First-principles data

At the r2SCAN+rVV10 level, Cu3Au-type Pt3V (ε_[001] = -1.5%, uniaxial) shows a DOS within ~0.2 eV of EF of 0.949 states/eV per atom, a spin polarisation near the Fermi level of 63.74 %, a largest local magnetic moment (spin contribution) of 1.671 Bohr magnetons, an E_strained − E_unstrained of 2.650 meV atom⁻¹ and a σ (uniaxial, tension positive) of -3.753 GPa. In the lab, unstrained Pt3V (phase not stated) shows an ordered moment of 1 μB (for V, 1.7 K, atomically ordered).